Computed values

LaCo₃ [P6₃/mmc, No. 194], double counting: fixed, kelvin: 600 / PBEsol+DMFT at 600 K with a fixed double counting, paramagnetic / Eg (DMFT, paramagnetic): 0.0 eV / DMFT quasiparticle mass enhancement m*/mb: 2.4 / DMFT Sommerfeld coefficient per mole of formula units: 71.0 mJ/(mol K²) / maximum single-axis long-lived local moment of the paramagnetic phase from DMFT: 0.9 μB / largest instantaneous local magnetic moment along one axis from DMFT: 1.63 μB
TaSeS [P6₃mc, No. 186] / rev-vdW-DF2 / ρ: 7.75 g cm⁻³ / energy relative to the most stable decomposition products: 6 meV/atom / total density of states (TDOS) at EF: 0.91 per eV per atom
FeO₂H [Pnnm, No. 58] / r2SCAN / computed band gap Eg: 0.97 eV
GdThC₂Br [Cm, No. 8] / r2SCAN+rVV10 (remark: the magnetic order is undecided) / largest atomic magnetic moment: 6.88 μB / μ0M: 0.00 T / modulus of the electron spin polarization P(EF): 0.0 % / min(E_non-FM) − EFM: -1 meV per magnetic atom
Nb6O12I7 [C2/m] / r2SCAN / volume per atom: 26.4 Å3/atom
NaMn₂SbO₆ [C2/m, No. 12] / r2SCAN / net magnetic moment μ: 0.00 μB per atom
BaPb3Cl4F4 [P4mm] / HSE06 / heat of formation: -2.24 eV/atom
Hf₄Sb₂H [I4/mmm, No. 139] / r2SCAN / ρ: 11.99 g cm⁻³ / energy relative to the most stable decomposition products: 42 meV/atom / E_coh per atom: 5.19 eV/atom / total density of states (TDOS) at EF: 0.34 per eV per atom